Within MS-PBEl, the (001) facet of tetragonal WCr intermetallic in No. 129 (6.0 Å thin film) is found to have a DOS within ~0.2 eV of EF of 1.243 states/eV per atom. A neutral Se vacancy in Ga2SSe2 in Imm2 (45-atom cell) was studied in HSE06, where its computed largest Eg near the Fermi energy equals 2.404 eV and its computed gap between the highest occupied and lowest unoccupied levels equals 2.404 eV. monoclinic Cr2Rh3Pt4 intermetallic in No. 12 was studied in PBEsol+DMFT (remark: not the ground state), where its maximum long-time d-shell magnetic moment in the paramagnetic phase equals 2.732 μ_B and its max. d-shell μ_inst equals 3.243 μ_B. Within r²SCAN, Cl at the Se position (site 2 of 5) in monoclinic ZnCd7Se5Te3 in No. 6 (substitution level 1/10) is found to have an energy of substitution of 0.66 eV. Sb substituting for Cu in Cu2ZnSiS4 in Pmn21 (1 in 8) was studied in HSE06, where its unit-cell edge length a equals 7.358 Å, its b-axis length equals 6.683 Å, its unit-cell edge length c equals 6.240 Å, its mean distance between the dopant and its 4 nearest neighbours equals 2.628 Å and its relative variation of the volume per atom equals 4.651 %. trigonal GaIn2P2As in No. 164 was studied in mTASK, where its DOS within ~0.2 eV of EF equals 0.419 states/eV per atom. Within PBEsol, Be at the Si position in β-Sr2SiO4 in No. 14 (substitution level 1/4) is found to have a net magnetic moment of the simulation cell (spin only) of 2 μ_B and a maximum local spin moment of 0.447 μ_B. Within HSE06, the (100) facet of tetragonal AgLi2AsS4 in No. 121 (13.9 Å thin film) is found to have a surface energy of 0.45 J m-2. tetragonal GaAg2BS4 in No. 82 was studied in HSE06, where its computed bandgap energy equals 2.79 eV. Ge at the Pt position (next to 11 Pt and 1 Ti) in tetragonal TiPt8 intermetallic in No. 139 (with 6.25% germanium) was studied in r²SCAN, where its DOS within ~0.4 eV of EF equals 0.663 states/eV per atom. Zr at the Bi position in tetragonal scheelite VBiO4 in No. 88 (substitution level 1/4) was studied in rSCAN, where its computed largest Eg near the Fermi energy equals 1.698 eV and its computed gap between the highest occupied and lowest unoccupied levels equals 0.196 eV. Within HISS, the (010) facet of monoclinic scandium vanadium oxide Sc2V2O7 in No. 12 (4.4 Å thin film) (remark: doubtful: the cells may differ in a second way, such as a distortion that only some of them made, so their differences needn't come from the stated change) is found to have a computed bandgap energy of 3.43 eV.